* MgAg2Zn6 [C2/m]: DFT (r2SCAN) mean atomic volume 15.6 Å³/atom
* 1T-HfS2: CHGNet 0.3.0+D3(BJ) (machine-learned potential) mean atomic volume 21.9 Å³/atom
* Al3Ga4N4P3 [Imm2], +4.5% uniaxial strain along [010]: rev-vdW-DF2 mean atomic volume 15.1 Å³/atom
* TiPt2Se4Te2 [Cm]: r2SCAN+D3(BJ) mean atomic volume 23.2 Å³/atom